DFT results

H_i near the interfaces of the HfO$_{2}$/SiO$_{2}$/Si(001) stack, 0.5 Å into the amorphous SiO2 from interface 4, the lower (001) face of Si against SiO2, bonded to 1 O at charge +1, bonded to 1 Si at charge -1 by HSE (remark: one site in one model; one charge is only metastable; its rebonding leaves an atom further out short of a bond; its depth differs with its charge; this method missed its lab check; includes rebonding) -> vertical level above valence band of Si (charge 0 to -1) 1.06 eV, relaxation energy after the vertical transition (charge 0 to -1) 1.30 eV, mass-weighted displacement ΔQ between the charge states (0/-1) 12.2 amu^½ Å